First-principles data

## aqueous equilibrium [ScCl(H2O)5]²⁺ + Cl⁻ ⇌ [ScCl2(H2O)5]⁺
PBE0-D3(BJ)/SMD//B3LYP-D4 with 12 explicit outer waters results
remark: the same calculation in ωB97M-V/SMD missed its lab check; the method's mean absolute error on like measurements is 3.3 log units
log10 of the association constant at 25 °C: -2.4